First-principles data

amorphous InGaZnO4, In atom (bonded to 6 O; 3.96 Å from the defect) at an O vacancy holding two H (charge +2; as one H on metal and a hydroxyl; the missing O was bonded to 1 In, 1 Ga and 1 Zn; nearest metals Zn at 1.9 Å, Ga at 2.0 Å, In at 2.5 Å, Ga at 2.7 Å and Ga at 3.1 Å) / r²SCAN (remark: not checked against measurements; a learned potential made the glass; without the cell's charged background, about 0.2 eV higher per unit of positive charge; with the core hole its sign may differ) / initial-state In 1s core-level binding energy shift relative to the In average in the defect-free film: -0.03 eV / In 1s binding energy shift in the initial-state approximation, relative to the same atom without the defect: 0.07 eV